Calculated properties

r2SCAN and r2SCAN+rVV10 predicts that Mo₃Se₂S₄ (P3m1) has a maximum Pockels coefficient r_max of 1.21 pm/V, a maximum n³r of 14.9 pm/V and a highest n³r normalized by the relative permittivity in the field direction of 2.78 pm/V.